Simulation summary

| Compound | System | Theory | Result |
|---|---|---|---|
| pair of neutral O and Mn atoms in vacuum | minimum-energy electronic state among those found | scalar-relativistic r²SCAN | E(next) − E(lowest) for the electron configurations found at R = 1 Å 0.17 eV; E(next) − E(lowest) for the electron configurations found at R = 1.2 Å 0.34 eV; E(next) − E(lowest) for the electron configurations found at R = 1.3 Å 0.85 eV |
| an isolated pair of neutral B and K atoms | lowest electronic state found | scalar-relativistic r²SCAN | E(next) − E(lowest) for the electron configurations found at R = 0.5 Å 0.03 eV; E(next) − E(lowest) for the electron configurations found at R = 0.6 Å 0.19 eV; E(next) − E(lowest) for the electron configurations found at R = 2 Å 0.98 eV; E(next) − E(lowest) for the electron configurations found at R = 2.2 Å 0.48 eV |
| pair of neutral Al and Zn atoms in vacuum | minimum-energy electronic state among those found | scalar-relativistic r²SCAN | E(next) − E(lowest) for the electron configurations found at R = 0.45 Å 0.25 eV; E(next) − E(lowest) for the electron configurations found at R = 0.7 Å 0.23 eV; E(next) − E(lowest) for the electron configurations found at R = 0.8 Å 0.68 eV; E(next) − E(lowest) for the electron configurations found at R = 1.2 Å 0.98 eV; E(next) − E(lowest) for the electron configurations found at R = 1.3 Å 0.71 eV; E(next) − E(lowest) for the electron configurations found at R = 1.4 Å 0.46 eV |
| isolated system of two neutral beryllium atoms | minimum-energy electronic state among those found | scalar-relativistic r²SCAN | E(next) − E(lowest) for the electron configurations found at R = 1.4 Å 0.01 eV; E(next) − E(lowest) for the electron configurations found at R = 1.5 Å 0.35 eV; E(next) − E(lowest) for the electron configurations found at R = 1.6 Å 0.67 eV; E(next) − E(lowest) for the electron configurations found at R = 1.8 Å 0.12 eV; E(next) − E(lowest) for the electron configurations found at R = 2 Å 0.24 eV; E(next) − E(lowest) for the electron configurations found at R = 2.2 Å 0.50 eV |
| pair of neutral Al and Nb atoms in vacuum | minimum-energy electronic state among those found | scalar-relativistic r²SCAN | E(next) − E(lowest) for the electron configurations found at R = 1.2 Å 0.74 eV; E(next) − E(lowest) for the electron configurations found at R = 1.3 Å 0.41 eV; E(next) − E(lowest) for the electron configurations found at R = 1.4 Å 0.04 eV; E(next) − E(lowest) for the electron configurations found at R = 1.5 Å 0.46 eV; E(next) − E(lowest) for the electron configurations found at R = 1.6 Å 0.72 eV; E(next) − E(lowest) for the electron configurations found at R = 1.8 Å 0.33 eV |
| pair of neutral Be and Sr atoms in vacuum | minimum-energy electronic state among those found | scalar-relativistic r²SCAN | E(next) − E(lowest) for the electron configurations found at R = 3 Å 0.24 eV |
| pair of neutral C and Pb atoms in vacuum | minimum-energy electronic state among those found | scalar-relativistic r²SCAN | E(next) − E(lowest) for the electron configurations found at R = 1.5 Å 0.90 eV; E(next) − E(lowest) for the electron configurations found at R = 1.6 Å 0.26 eV; E(next) − E(lowest) for the electron configurations found at R = 1.8 Å 0.71 eV; E(next) − E(lowest) for the electron configurations found at R = 2 Å 0.52 eV |
| pair of neutral B and Kr atoms in vacuum | minimum-energy electronic state among those found | scalar-relativistic r²SCAN | E(next) − E(lowest) for the electron configurations found at R = 1.6 Å 0.46 eV; E(next) − E(lowest) for the electron configurations found at R = 1.8 Å 0.87 eV; E(next) − E(lowest) for the electron configurations found at R = 2.6 Å 0.76 eV; E(next) − E(lowest) for the electron configurations found at R = 2.8 Å 0.48 eV; E(next) − E(lowest) for the electron configurations found at R = 3 Å 0.29 eV |